knorringite (Mg3Cr2Si3O12)
functional: r2SCAN+U
energy of formation: -2.9 eV per atom

Nd2LuGa5O12 (space group I41/acd, no. 142)
functional: r2SCAN
energy of formation: -2.7 eV per atom

IrZn5 (space group P3m1)
functional: PBEsol
energy of formation: -0.2 eV per atom

SrMgH4 (space group Cmc21, no. 36)
functional: r2SCAN+rVV10
energy of formation: -0.5 eV per atom

dimolybdenum nitride (space group R-3m, no. 166)
functional: rev-vdW-DF2
energy of formation: -0.4 eV per atom
lab value: Mo2N (phase not stated): formation enthalpy -19.5 kcal/mol (298.15 K, combustion calorimetry)

Ta7W (space group Pm-3, no. 200)
functional: r2SCAN
energy of formation: 0.0 eV per atom

ε-Ag3Sn
functional: r2SCAN+rVV10
energy of formation: 0.0 eV per atom
lab value: formation enthalpy -16.7 kJ/mol (ε, 298 K, nominal composition Ag0.744Sn0.256, tin solution calorimetry)

cadmium silicon diphosphide (space group Pna21, no. 33)
functional: r2SCAN
energy of formation: -0.3 eV per atom
lab value: CdSiP2 (I-42d): formation enthalpy -108.8 kJ/mol

NiBe3 (space group I4/mmm)
functional: r2SCAN
energy of formation: -0.3 eV per atom

CoFe3Rh8O16 (space group Cm, no. 8)
functional: r2SCAN+U
energy of formation: -1.1 eV per atom

InSnTaO6 (space group P312, no. 149)
functional: r2SCAN
energy of formation: -2.3 eV per atom

TlSc4Te7 (space group P-3m1)
functional: r2SCAN
energy of formation: -1.2 eV per atom